Computed values

Ba8AgP5 in P2221 | r²SCAN+rVV10 | mass density 4.83 g/cm3 | decomposition energy ΔEd (compound minus competing phases) -6 meV per atom | atomisation energy per atom 3.92 eV per atom
intermetallic Sc5HfIr12Al6 in P-3m1, No. 164 | r2SCAN meta-GGA | modulus of rigidity (G) 74 GPa | Young's modulus 200 GPa
sodium cobalt platinum telluride (Na2Co2PtTe6) in P-31m, No. 162 | r2SCAN meta-GGA | r2SCAN high-frequency relative permittivity 15.87
Sr2Rh3Al10Si4 in I4/mmm | r2SCAN meta-GGA | atomic volume 18.1 Å³ per atom